{"formula": "Li2RaGeTe3Se", "sg": "Cm", "xc": "PET-MAD-S 1.6 (machine-learned potential)", "bulk modulus [GPa]": 26}
{"formula": "ordered Tl2Cd0.5Hg0.5Se2", "sg": "P2/m", "xc": "r2SCAN meta-GGA", "bulk modulus [GPa]": 16}
{"formula": "ordered WS1.4Se0.6", "sg": "Cm", "xc": "PET-OMat-S+D3(BJ) (machine-learned potential)", "bulk modulus [GPa]": 58}
{"formula": "ordered In2P0.5As0.5Bi", "sg": "Amm2", "xc": "PET-OMAD-S (machine-learned potential)", "bulk modulus [GPa]": 45}
{"formula": "ordered Ba0.5Sr0.5ZrO3", "sg": "I-42m", "xc": "rigid-ion Morse (force field)", "bulk modulus [GPa]": 158}
{"formula": "Ge2TeSSe2", "sg": "P21", "xc": "PET-MAD-S 1.6+D3(BJ) (machine-learned potential)", "bulk modulus [GPa]": 14}
{"formula": "La6C2N", "sg": "C2/m", "xc": "DFT (PBEsol)", "bulk modulus [GPa]": 40}
{"formula": "ordered ZrS1.5Se0.5", "sg": "C2/m", "xc": "PET-OMat-S+D3(BJ) (machine-learned potential)", "bulk modulus [GPa]": 37}
{"formula": "potassium lithium rhodium fluoride (K2LiRhF6)", "sg": "Fm-3m", "xc": "DFT (PBEsol)", "bulk modulus [GPa]": 53}
{"formula": "Sn2Ge3Si", "sg": "Cm", "xc": "r2SCAN meta-GGA", "bulk modulus [GPa]": 62}
{"formula": "Cu12InGaSn2", "sg": "P-6m2", "xc": "MACE-MPA-0 (machine-learned potential)", "bulk modulus [GPa]": 112}
{"formula": "intermetallic Ta4W4Mo3", "sg": "C2/m", "xc": "EAM (force field)", "bulk modulus [GPa]": 249}